{"compound": "Ga3 In1 P1 Sb3", "space_group": "Amm2, No. 38", "system": "+3% equibiaxial strain in (100)", "method": "DFT (r2SCAN)", "reflectance at 589 nm [%]": 40.36, "n(589 nm)": 4.014, "Im(ñ) at 589 nm": 1.335, "n(193 nm)": 0.895, "Im(ñ) at 193 nm": 2.302}
{"compound": "Ta3SBr7", "space_group": "Cm", "system": "+1.5% uniaxial strain along [010]", "method": "r2SCAN+D3(BJ)", "reflectance at 589 nm [%]": 23.69, "n(589 nm)": 2.889, "Im(ñ) at 589 nm": 0.135, "n(193 nm)": 2.510, "Im(ñ) at 193 nm": 1.145}
{"compound": "Mn1 O1", "space_group": "P6₃mc, No. 186", "method": "DFT (r2SCAN)", "reflectance at 589 nm [%]": 9.738, "n(589 nm)": 1.823, "Im(ñ) at 589 nm": 0.330, "n(193 nm)": 2.490, "Im(ñ) at 193 nm": 0.795, "expt.": "Mn1 O1 (manganosite, Fm-3m): refractive index 2.16 (at 589 nm)"}
{"compound": "Ag1 Nb1 S3", "space_group": "P2₁/m, No. 11", "method": "rev-vdW-DF2", "reflectance at 589 nm [%]": 35.39, "n(589 nm)": 3.123, "Im(ñ) at 589 nm": 1.528, "n(193 nm)": 1.584, "Im(ñ) at 193 nm": 1.715}
{"compound": "Cd4 Hg1 O5", "space_group": "I4/m, No. 87", "method": "DFT (PBEsol)", "reflectance at 589 nm [%]": 26.25, "n(589 nm)": 2.893, "n(193 nm)": 1.821, "Im(ñ) at 193 nm": 1.293}
{"compound": "Hf2 Si2 V1", "space_group": "P4/mbm, No. 127", "method": "DFT (r2SCAN)", "reflectance at 589 nm [%]": 50.40, "n(589 nm)": 3.279, "n(193 nm)": 2.231, "Im(ñ) at 193 nm": 2.295}
{"compound": "VS2", "space_group": "P-6m2", "system": "on the lattice of MoS2", "method": "r2SCAN+D3(BJ)", "reflectance at 589 nm [%]": 40.22, "n(589 nm)": 3.784, "Im(ñ) at 589 nm": 1.559, "n(193 nm)": 1.188, "Im(ñ) at 193 nm": 1.843}
{"compound": "C1 Ru6 Sc2", "space_group": "Fm3̄m, No. 225", "method": "DFT (r2SCAN)", "reflectance at 589 nm [%]": 61.51, "n(589 nm)": 3.283, "Im(ñ) at 589 nm": 3.972, "n(193 nm)": 1.425, "Im(ñ) at 193 nm": 2.213}
{"compound": "Ba2Mg6In", "space_group": "P-3m1", "method": "DFT (r2SCAN)", "reflectance at 589 nm [%]": 68.52, "n(589 nm)": 1.860, "Im(ñ) at 589 nm": 3.931, "n(193 nm)": 0.366, "Im(ñ) at 193 nm": 1.339}
{"compound": "CoNiAl2", "space_group": "Amm2", "method": "DFT (PBEsol)", "reflectance at 589 nm [%]": 40.61, "n(589 nm)": 2.547, "Im(ñ) at 589 nm": 2.138, "n(193 nm)": 1.547, "Im(ñ) at 193 nm": 2.546}
{"compound": "In1 S1 Te1", "space_group": "P2₁/c, No. 14", "method": "MVS", "reflectance at 589 nm [%]": 38.28, "n(589 nm)": 3.975, "Im(ñ) at 589 nm": 1.004, "n(193 nm)": 1.980, "Im(ñ) at 193 nm": 1.884}
{"compound": "Ag5 Mg4 Ta1", "space_group": "P4/mmm, No. 123", "method": "DFT (r2SCAN)", "reflectance at 589 nm [%]": 64.69, "n(589 nm)": 2.546, "Im(ñ) at 193 nm": 1.435}
{"compound": "Hg3 Mg1 Se2 Te2", "space_group": "Cmmm, No. 65", "method": "BEEF-vdW", "reflectance at 589 nm [%]": 55.43, "n(589 nm)": 3.651, "Im(ñ) at 589 nm": 3.337, "n(193 nm)": 1.255, "Im(ñ) at 193 nm": 1.552}
{"compound": "Cu2 Hg1 S1 Se3 Sn1", "space_group": "Cm, No. 8", "method": "DFT (PBEsol)", "reflectance at 589 nm [%]": 30.68, "n(589 nm)": 2.951, "Im(ñ) at 589 nm": 1.190, "n(193 nm)": 1.894, "Im(ñ) at 193 nm": 1.891}
{"compound": "HgSe", "space_group": "I-43m", "method": "DFT (r2SCAN)", "reflectance at 589 nm [%]": 27.75, "n(589 nm)": 2.993, "n(193 nm)": 2.043, "Im(ñ) at 193 nm": 1.113, "expt.": "HgSe (F-43m): refractive index 3.46 (at 589 nm)"}
{"compound": "As1 Ga6 P2 Sb3", "space_group": "P3m1, No. 156", "method": "DFT (PBEsol)", "reflectance at 589 nm [%]": 42.35, "n(589 nm)": 4.580, "Im(ñ) at 589 nm": 0.800, "n(193 nm)": 0.923, "Im(ñ) at 193 nm": 2.462}